DFT results

formula & system & method & remark & result \\
\hline
freestanding (-111)-oriented monoclinic Hf0.5Zr0.5O2 (P21/c) thin film with a thickness of 5 cation layers & alternating Hf/Zr layers, 1 substitution(s) of 2 F for one O per 44 Å² cell on each side & r2SCAN+rVV10 & not checked against measurements & effective coordination number in cation layer 1, counted from the surface with the higher vacuum level 6.2; effective coordination number in cation layer 2, counted from the surface with the higher vacuum level 6.8; effective coordination number in cation layer 3, counted from the surface with the higher vacuum level 6.7; effective coordination number in cation layer 4, counted from the surface with the higher vacuum level 6.8; effective coordination number in cation layer 5, counted from the surface with the higher vacuum level 6.3 \\
freestanding (100)-oriented tetragonal ZrO2 (P42/nmc) thin film with a thickness of 12 cation layers & pristine surface, indexed using lattice parameters 3.6, 3.6 and 5.2 Å & r2SCAN+rVV10 & not checked against measurements & CN_eff (cation layer 1 from the surface, two-face average) 5.6; CN_eff (cation layer 2 from the surface, two-face average) 6.6; CN_eff (cation layer 3 from the surface, two-face average) 6.1; CN_eff (cation layer 4 from the surface, two-face average) 6.6; CN_eff (cation layer 5 from the surface, two-face average) 6.3; CN_eff (cation layer 6 from the surface, two-face average) 6.6 \\
freestanding (112)-oriented tetragonal HfO2 (P42/nmc) thin film with a thickness of 6 cation layers & hkl relative to a 3.6 Å × 3.6 Å × 5.2 Å cell, unpassivated, symmetry enforced & r2SCAN+rVV10 & not checked against measurements; keeps its phase only while its symmetry is held & CN_eff (cation layer 1 from the surface, two-face average) 5.2; CN_eff (cation layer 2 from the surface, two-face average) 6.9; CN_eff (cation layer 3 from the surface, two-face average) 6.9 \\